First-principles data

Calculations on a Si atom (in SiH; bonded to H, and to 4 Mo of the surface) of reacted SiHCl3 (split into SiH (on Mo) and 3 × Cl (on Mo)) on bare (110)-oriented molybdenum surface (coverage 0.89 per nm²) with r2SCAN on r2SCAN+rVV10 geometries (remark: other products may be lower) yield a Bader charge on Si in the ground state of 0.41 e, a Bader charge of Si with the core hole (hole charge included) of -0.33 e and a Bader electron gain ΔN of the adsorbate in response to core ionization (overestimates the transferred charge) of 1.40.
With rev-vdW-DF2, we obtain for the reaction Ni(cyclo[CCHCHCHCH])(Cp)* → Ni(Cp)* + cyclo[CCHCHCHCH]* on Ni(111) (remark: this method puts whole depositions too far uphill) an energy change of the surface reaction, each species adsorbed on its own of 0.74 eV.
Calculations on the reaction FeI3(g) + e⁻ → FeI2⁻(g) + I(g) with r2SCAN-D4//ωB97X-D3(BJ) (remark: not checked against measurements) yield a minimum energy thermochemically required for the reaction at 0 K of -0.44 eV.
With harmonic transition-state theory on r2SCAN+rVV10//rev-vdW-DF2, we obtain for the splitting of surface-bound C2H2 into 2 surface-bound CH fragments on rhodium(111) with a pre-existing iodine coverage of 4.0 atoms per nm² (1.01 nm² cell) (remark: the same calculation in rev-vdW-DF2 missed its lab check on clean surfaces' barriers; only an estimate, as no saddle converged; the slab's lower magnetic state isn't used) a log₁₀ of the forward rate constant k_f (s⁻¹) at 200 °C of 8.3, a log₁₀ of the forward rate constant k_f (s⁻¹) at 300 °C of 9.1, a log₁₀ of the forward rate constant k_f (s⁻¹) at 400 °C of 9.6 and a log10 of the backward rate constant in site⁻¹ s⁻¹ at 300 °C and unit coverages of 3.8.
Calculations on the reactant complex of the gas-phase reaction Mo(MeCp)(CO)2(NO) + SiH(NH2)3 → MoH(CO)2(NO) + Si(NH2)3(cyclo[C(CH3)CHCHCHCH]) (singlet; second reactant: a molecular model of a hydride on nitride; surface modeled: silicon nitride) with PW6B95-D3(BJ)//ωB97X-D3(BJ) (remark: not checked against measurements) yield a H − H(separated reactants) at 298 K of -22.2 kJ mol⁻¹.
Calculations on the gas-phase reaction NiCl2 + H2 → NiHCl + HCl with transition-state theory on r2SCAN-D4//ωB97M-V (remark: not checked against measurements; the saddle lies below the separated products; the program warned about an electronic state; oxidative addition wasn't searched) yield a log10 of the pseudo-first-order rate constant in s⁻¹ at 100 Pa of co-reactant and 200 °C of -7.5, a log10 of the pseudo-first-order rate constant in s⁻¹ at 100 Pa of co-reactant and 300 °C of -4.7 and a log10 of the pseudo-first-order rate constant in s⁻¹ at 100 Pa of co-reactant and 400 °C of -2.7.
With ωB97M-V/SMD//B3LYP-D4, we obtain for the aqueous cleavage of the Ge-O bond of GeH2(SiH3)-OH (a cluster model of SiGe) by H2O2 (keeping its O-O bond) (3 further explicit waters, etchant at 1 mol/L, associative path) (remark: this method missed its lab check) an activation free energy at 25 °C (largest rise from the reactants or any earlier minimum) of 93.6 kJ mol⁻¹, a common logarithm of the transition-state theory (TST) rate per bond per second in 1 molar etchant at 25 °C of -3.6 and a log k_2 (Eyring, per bond, k_2 in M⁻¹ s⁻¹, 25 °C, infinite dilution) of -3.6.
With HSE06 on r2SCAN geometries, we obtain for a Ga atom (bonded to 5 O; to 4 O without the defect; 2.58 Å from the defect) at interstitial H (charge -1; as H on metal; nearest metals In at 1.9 Å, In at 2.0 Å, Ga at 2.6 Å, In at 2.9 Å and Ga at 3.4 Å) in amorphous oxide of In and Ga in the atomic ratio 1:1 (remark: such values missed their lab check; a learned potential made the glass; usually not the lowest form at this charge; includes a lasting rearrangement of the glass) a NQCC C_Q for Ga-71 of -10.3 MHz.